| Compound | Space group | Case | Functional | Remark | Result |
|---|---|---|---|---|---|
| O vacancy complexed with added nitrogen near the interface of a HfO2 film with its Si(001) substrate | - | 0.3 Å into the amorphous HfO2 from interface 1, the upper (001) face of Si against HfO2 | TASK | one site in one model; shallow levels aren't counted; includes a wider rearrangement of the stack | stable charge state at the Si VBM 1 e; most stable charge state for a Fermi level at the Si conduction-band edge -1 e |
| Mo(110) with a terrace Cl density of 5.4 per nm² | - | etch step *MoCl4 + *Cl → MoCl5(g) (the Mo is an adatom, and takes Cl from the terrace), surface unit cell of 1.12 nm² | r2SCAN+rVV10 | not checked against measurements; the open-shell product is less sure | effective barrier including desorption, defined as the largest rise from any state to a later state 6.40 eV |
| elementary step (CH3)3CNH2* → CH3C(CH3)CH3* + NH2* on the Mo/N termination of β-Mo2N(001) | - | - | optB88-vdW//rev-vdW-DF2 | the same calculation in rev-vdW-DF2 missed its lab check | energy barrier for the surface reaction from the adsorbed initial state 1.30 eV; transition-state energy relative to the gas-phase reactant -0.38 eV |
| gaseous IrS3⁻ | - | triplet, anion of: iridium trisulfide | ωB97X-D3(BJ) | - | r(Ir-S) (center to ligand) 2.097 Å; sulfur–iridium–sulfur angle 120 deg |
| amorphous In-Ga-Zn oxide (In:Ga:Zn = 3:2:1) | - | Zn atom (bonded to 4 O; 3.81 Å from the defect) at an O vacancy holding two H (charge 0; as two H on metals; the missing O was bonded to 2 In and 1 Zn; nearest metals In at 2.0 Å, Zn at 2.3 Å, In at 2.4 Å, Ga at 2.8 Å and Ga at 3.4 Å) | HSE06 on r2SCAN geometries | such values missed their lab check; a learned potential made the glass | ⁶⁷Zn quadrupolar coupling constant C_Q 33.7 MHz |
| Langmuir–Hinshelwood step cyclo[C(CH2CH)CH(O)CHCHCHCH](a) + O(a) → cyclo[C(CHCH)CH(O)CHCHCHCH](a) + OH(a) over Ru(10-11) | - | - | RPBE//rev-vdW-DF2 | not checked against measurements | energy change of the surface reaction, each species adsorbed on its own 0.16 eV |
| TiN | Fm-3m | one He atom captured by the N monovacancy, 3 Ti and 3 N around He, counting the energy to form the vacancy, He dissolved from its own gas, removed N placed in a pure N reservoir | PBEsol on rescaled r2SCAN geometries | not checked against measurements | heat of solution without zero-point correction 6.11 eV; heat of solution with the ZPE correction calculated in r2SCAN 6.20 eV |
| gas-phase reaction Hf(MeCp)(OiPr)3 → Hf(MeCp)(OH)(OiPr)2 + propene | - | - | PBE0-D3(BJ) | not checked against measurements | ΔH^‡(298 K), single step 257.3 kJ/mol; ΔS‡ (298 K, 1 bar), one step 9 J/(mol K) |